Simulation summary

Compound	Symmetry	Case	Theory	Remark	Result
chalcopyrite AlCuS$_2$	I-42d, No. 122	$\mathrm{Cr_{Al}}$, 1 in 10	GGA-PBEsol	-	total magnetization of the cell 3 μ_B; largest local spin magnetic moment μ$_{spin}$ 2.702 μ_B
CdCl$_6$KSb	P312, No. 149	$\mathrm{H_{i}}^{0}$, 27-atom cell, from the pure elements	r2SCAN meta-GGA	-	formation energy 1.58 eV
As$_2$Ba$_3$Ir$_3$NiRu$_2$Sb$_4$	C2, No. 5	-	GGA-PBEsol	-	cell volume per atom 22.8 Å^3/atom
C$_4$Hf$_2$TiW	R3m, No. 160	(11-20) surface plane, 7.9 Å film	HSE06 hybrid DFT	-	computed VBM–CBM gap 0.00 eV
C14 Mg2Lu	P63/mmc	-	PET-OMAD-S (machine-learned potential)	-	elastic constant C$_{44}$ 20.35 GPa; Poisson's ratio (Voigt–Reuss–Hill average) 0.281; speed of sound (longitudinal, polycrystalline) 3.893 km s⁻¹; aggregate shear-wave velocity V$_S$ 2.149 km s⁻¹; Debye temperature from elastic constants 247.6 K
6H-ZnS	P63mc	Mn substituting for Zn (site 3 of 3), 1 in 18	r2SCAN+rVV10	-	total magnetization of the cell 5 μ_B; largest local spin magnetic moment μ$_{spin}$ 4.302 μ_B
Fe$_5$Sn	P-3m1, No. 164	(10-10) surface plane, 14.2 Å film	HSE06 hybrid DFT	-	computed VBM–CBM gap 0.00 eV
CoSe	R-3m	sheet, 2 layers	rMS-RPBEl	-	density of states N(E) averaged over approximately E$_F$ ± 0.2 eV 0.861 states/eV per atom
C$_3$Nb$_2$Ta	P4/nmm, No. 129	(100) surface plane, 6.3 Å film	GGA-PBEsol	-	surface energy per unit area 3.48 J/m2
Ag$_2$Al$_2$Cu	R-3m, No. 166	(10-11) surface plane, 9.9 Å film	r2SCAN+rVV10	doubtful: it includes the strain energy of another functional's geometry	surface energy per unit area 1.24 J/m2
IMo$_2$SSe$_6$Ta$_2$	Cm, No. 8	far pair	optB88-vdW	doubtful: the average over energy may be far from the value at the Fermi level itself, and can even change the other way	density of states N(E) averaged over approximately E$_F$ ± 0.4 eV 0.379 states/eV per atom
CuGa$_4$InO$_8$	F-43m, No. 216	$\mathrm{In_{Ga}}^{0}$, 28-atom cell	GGA-PBEsol	-	density of states N(E) averaged over approximately E$_F$ ± 0.4 eV 0.425 states/eV per atom; spin polarization around the Fermi energy -11.85 %; total magnetization of the cell 0.217 μ_B; largest local spin magnetic moment μ$_{spin}$ 0.103 μ_B
F$_6$PdTl$_2$	Fm-3m, No. 225	-	HSE06 hybrid DFT	-	computed lowest direct bandgap 3.700 eV
SnGe3O4	P1	-	DFT-LDA	-	computed VBM–CBM gap 1.63 eV
AuBa$_2$IO$_2$	R-3m, No. 166	(11-20) surface plane, 6.5 Å film	HSE06 hybrid DFT	-	nearest-neighbor distance averaged over all atoms 2.396 angstrom; film thickness measured between the outermost atomic centers 5.122 angstrom; minimum interatomic distance 1.993 angstrom
F$_4$NiSr	Cmc2$_1$, No. 36	(010) surface plane, 21.5 Å film	HISS	not the ground state	VBM depth below vacuum 8.59 eV
BMg$_2$Ni$_3$	R-3m, No. 166	$\mathrm{Au_{Ni}}$, 1 in 12	GGA-PBEsol	-	energy of substitution 0.24 eV
ordered In$_{0.125}$Ga$_{0.875}$	I4/mmm, No. 139	-	HISS	-	computed VBM–CBM gap 0.00 eV
B11 AuTi	-	$\mathrm{Ge_{Ti}}$, 1 in 16	HISS	-	density of states N(E) averaged over approximately E$_F$ ± 0.4 eV 0.348 states/eV per atom
CdHgMgTe$_3$	Cm, No. 8	(010) surface plane, 6.9 Å film	HSEsol	-	computed VBM–CBM gap 2.21 eV
Al$_3$BaGa$_4$	P4/mmm, No. 123	$\mathrm{Zn_{Al}}$ (8-fold site), 4.17% Zn	r2SCAN+SOC	-	density of states N(E) averaged over approximately E$_F$ ± 0.4 eV 0.263 states/eV per atom
ordered HgS$_{0.6}$Se$_{0.4}$	C2, No. 5	(100) surface plane, 9.5 Å film	WC	-	VBM depth below vacuum 5.57 eV
Rb$_2$Se$_2$Te	Cmc2$_1$, No. 36	-	HSE06 hybrid DFT	-	formation energy -0.91 eV/atom
GaAlSb2	Pca21	(110) surface, 10.6 Å film	HSEsol	-	electron affinity 4.09 eV
CuCNS	P63mc	Sn substituting for S, 1 in 8	r2SCAN meta-GGA	doubtful	total magnetization of the cell 0.250 μ_B; largest local spin magnetic moment μ$_{spin}$ 0.025 μ_B
CdS$_3$SeZn$_3$	P3m1, No. 156	$\mathrm{Zn_{Cd}}^{0}$ (next to 1 S and 3 Se), 48-atom cell, from the pure elements	r2SCAN meta-GGA	-	formation energy -0.51 eV
URuB4	Cmmm	(010) surface, 14.0 Å film	LDA+SOC	-	work function φ 3.52 eV
AsSbSnZn	Cc, No. 9	(010) surface plane, 12.9 Å film	HISS+SOC	-	VBM depth below vacuum 5.15 eV
Al$_8$Ir$_2$Mo	Immm, No. 71	$\mathrm{Al_{Ir}}^{0}$, 44-atom cell, from the pure elements	HSE06 hybrid DFT	doubtful: it includes the strain energy of another functional's geometry	formation energy 4.83 eV
Al$_2$Ti$_3$W$_3$	R32, No. 155	(10-10) surface plane, 10.2 Å film	optB88-vdW	-	density of states N(E) averaged over approximately E$_F$ ± 0.2 eV 1.028 states/eV per atom
I$_6$K$_2$RbTl$_3$	C2/m, No. 12	-	HSE06 hybrid DFT	-	cell volume per atom 46.5 Å^3/atom
BiNbO$_4$	I4$_1$/a, No. 88	-	HSE06+BSE	-	E$_b$^exc of the direct-exciton ground state 0.329 eV; lowest bright exciton energy 4.030 eV; BSE refractive index at 589 nm 2.608